The reaction S-S + H2 → S-H + H-S of one molecule with one S-S bond in a-GeS2 (at one 2.05 Å bond picked for a low transition state and as typical, with the attacked S bonded to 1 S and 1 Ge, and the leaving S to 1 S and 1 Ge at an angle of 100° to the bond) was studied in PBE0-D3(BJ) on r2SCAN+rVV10 geometries (remark: barely checked against measurements; a learned potential made the glass; other bonds change too; probably about 0.2 eV too low, to judge by coupled cluster on molecules; includes a lasting rearrangement of the glass), where its relative TS energy ΔE_TS (w.r.t. the gas-phase reactant and guest-free glass) equals 2.23 eV.